compound  symmetry  system  functional  result
ordered Hg0.75Zn0.25Te  Amm2, no. 38  arsenic substituting for tellurium (next to 3 Hg and 1 Zn), 12.5% As doping  r²SCAN  unit-cell parameter a 4.510 Å; cell parameter along the b axis 9.002 Å; cell length c 12.79 Å; average distance from the impurity site to the 4 nearest atoms 2.537 Å; volume change per atom -3.629 %
Sr5AgZn4 intermetallic  P4/mmm, no. 123  (101)-oriented surface, 7.5 Å thick  r²SCAN  work function Φ 3.0 eV
Zn2NI  Pnma  Br substituting for I, 1 in 8  evGW0@r2SCAN  computed widest DOS gap near the Fermi level EF 3.297 eV; computed highest occupied to lowest unoccupied eigenvalue gap 3.297 eV
zirconium tungsten silicide (Zr2WSi2)  P4/mbm, no. 127  -  HISS  near-Fermi-level density of states (DOS, window half-width ≈ 0.4 eV) 0.258 states/eV per atom
2H ε-GaSe  -  chromium substituting for gallium (site 1 of 2), 1/16 substitution  rev-vdW-DF2  net spin magnetic moment per cell 3.065 μ_B; maximum atom-resolved spin moment 2.972 μ_B
La4GeSb  -  (001) slab, around 9 Å in thickness, indices relative to the ordered structure's axes, outermost Sb exchanged for As  PBEsol  work function Φ 3.3 eV
L12 VCo3  -  ruthenium substituting for vanadium, 1/8 substitution  HSE06  energy of substitution 3.1 eV
HfTiNbPd intermetallic  P4mm, no. 99  (110)-oriented surface, 4.6 Å thick  r²SCAN  near-Fermi-level density of states (DOS, window half-width ≈ 0.2 eV) 1.168 states/eV per atom